PBE0-1/3 gives Cd_Mo (site 2 of 2) in Zn₃Mo₂O₉ (space group P2₁/m, no. 11) (1 of 4 replaced) a computed gap between filled and empty levels of 3.155 eV, a net spin moment of the cell of 4 μB and a largest spin moment on one atom of 0.867 μB.

DFT-PBEsol gives Au_In in CuAu-ordered copper indium sulfide (space group P4̄m2, no. 115) (1 of 8 replaced) a computed gap between filled and empty levels of 0.000 eV.

DFT-PBEsol predicts that Ti_Al in zinc aluminum selenide (ZnAl₂Se₄) (space group I4₁/amd, no. 141) (1 of 8 replaced) has a computed gap between filled and empty levels of 0.000 eV.

DFT (LDA) gives Se_Te in HgGaSbTe (space group R3m, no. 160) (25% Se-doped) a computed gap between filled and empty levels of 0.000 eV.

DFT (LDA) gives B_C in HgFeC₄N₄S₄ (space group I4̄, no. 82) (25% B-doped) a computed gap between filled and empty levels of 0.621 eV.

DFT-r2SCAN predicts that a two-dimensional structure of VTe₄ (remark: doubtful: the moment doesn't fit the electron count, so bands are partly filled on this k-mesh) has a computed gap between filled and empty levels of 0.000 eV.

DFT-HSE06 gives a neutral Te-on-Ge antisite (next to 1 Se and 5 Te) in Sn2Ge4SeTe5 (space group Pm) (48-atom cell) a computed gap between filled and empty levels of 0.000 eV.

rVV10 predicts that a vanadium-for-tellurium substitution (site 1 of 3) in α-arsenic telluride (space group C2/m, no. 12) (8.33% V-doped) (remark: doubtful: the moment doesn't fit the electron count, so bands are partly filled on this k-mesh) has a computed gap between filled and empty levels of 0.000 eV.

DSH gives Ce substituting for La in LaIrH6 (space group R-3m) (1 in 4) a computed gap between filled and empty levels of 3.590 eV.

DFT-r2SCAN gives Sn_Bi in Sr₂HgPBi (space group P1̄, no. 2) (1 of 6 replaced) a computed gap between filled and empty levels of 0.000 eV.

DFT (LDA) predicts that Se substituting for F (site 3 of 3) in K3Ni2F7 (space group I4/mmm) (1 in 14) (remark: not the ground state) has a computed gap between filled and empty levels of 0.000 eV.

DFT-PBEsol gives neutral Pᵢ in ordered In₀.₁₂₅Ga₀.₆₂₅Al₀.₂₅P (space group Pm, no. 6) (simulation box of 32 atoms) a computed gap between filled and empty levels of 0.000 eV.